CuGa5 [#140], V(Ga)^{0} (10-fold site), 24-atom supercell, Cu-rich conditions
functional: DFT (LDA)
formation energy E_f: 0.07 eV

MnRuNiGa [#216]
functional: mBEEF
net magnetization: 1.04 μ_B/atom

zinc orthogermanate [#148]
functional: MACE-MPA-0 (machine-learned potential)
ΔE_f: -1.72 eV atom⁻¹

BeZn3S4 [#121]
functional: DFT-HSE06
V/N: 18.4 Å^3/atom

LaCo2P2 [P4/nmm]
functional: DFT-r2SCAN
computed band-gap energy: 0.00 eV
experiment: LaCo2P2 (I4/mmm): band gap = 0 eV (a metal, no gap)

SrLa5Ag6 [#65]
functional: DFT-PBEsol
computed band-gap energy: 0.00 eV

Hf3Si2 [#127], Ge(Si), 1 out of 12
functional: SevenNet-0 (machine-learned potential)
substitutional energy: 0.26 eV

NaErCl4 [#13], (001)-oriented surface, 6.8 Å thick layer
functional: DFT-PBEsol
EA: 6.87 eV

ScZrCu10 [#47], V(Cu)^{0} (site 4 of 5), supercell size: 24 atoms
functional: optPBE-vdW
DOS within ~0.4 eV of E_F: 0.680 states/eV per atom

Si8CGe7 [#6]
functional: DFT-PBEsol
ΔE_f: 0.13 eV atom⁻¹

Zr6RhBi2 [#189], Pb(Bi), 1 out of 6
functional: PET-OMat-S (machine-learned potential)
substitutional energy: 0.25 eV

W3RuIr2 [P4/mmm], (101) surface, 10.7 Å film
functional: HSE12s
remark: doubtful: it includes the strain energy of another functional's geometry
E_surf: 3.64 J m-2